First-principles data

(11-20)-oriented CsNdTe2 surface (space group R-3m), slab thickness = 4.6 Å
functional: DFT-PBEsol
remark: not the ground state
surface energy: 0.3 J/m²